Cs₂Tl₃Mg₂F₉ (space group No. 139) was studied in r²SCAN+rVV10, where its calculated energy band gap equals 4.25 eV.
MgRu₄Sn₃ (space group No. 146) was studied in r2SCAN meta-GGA, where its calculated energy band gap equals 0.00 eV.